Simulation summary

ωB97M-V/C-PCM//B3LYP-D4 with no outer waters predicts that the aqueous-phase conversion of [Ga(H2O)6]³⁺ to [Ga(C3H5O3)(H2O)4]²⁺ by uptake of C3H5O3⁻ and loss of 2 H2O (ligand, in any protonation state: L-lactate) (remark: the same calculation in ωB97M-V/SMD missed its lab check) has a log10 of the stability constant at 25 °C of 19.1.
harmonic transition-state theory on rev-vdW-DF2 predicts that the reaction Ru(dmbd)(CO)3* → Ru(CH3C(CH)C(CH2)CH3)(CO)3* + H* on Ru(10-11) (dmbd: 2,3-dimethylbutadiene) (remark: this method missed its lab check on barriers; it probably has a faster way to split) has a log10 of the rate constant of the forward reaction in s⁻¹ at 200 °C of 11.2, a log10 of the rate constant of the forward reaction in s⁻¹ at 300 °C of 11.6, a log10 of the rate constant of the forward reaction in s⁻¹ at 400 °C of 11.9, a 300 °C reverse rate constant per site at unit coverages, log10(k/s⁻¹) of 4.3 and a log10 of the reactive uptake coefficient per gas-surface collision at T = 300 °C of 0.0.
r²SCAN+rVV10 predicts that MeCN adsorbed on hydroxylated α-Al2O3(0001), with 15.3 bridging OH per nm² (coverage 0.73 per nm², intact) has a minimum H-bond length, surface O-H···N (H···acceptor distance) of 2.11 Å, a largest change in C–C bond distance upon adsorption of -0.005 Å, a largest change in C-H bond length on adsorption of 0.005 Å and a largest change in C-N bond length on adsorption of 0.003 Å.
DD-PBE0 on HSE06 geometries gives a substitutional Ti impurity (TiC) in diamond (carbon) (charge -1, spin 1/2, about D2d symmetry, nucleus: C with 4 C at 1.52 to 1.54 Å, 5.06 Å from the atom with the most spin, mean of 8 alike) an isotropic HFCC for ¹³C of 2.37 MHz, a dipolar ¹³C hyperfine coupling constant T (A∥ = a_iso + 2T) of 0.08 MHz and a Voronoi atomic spin population ρ of 0.001 electrons.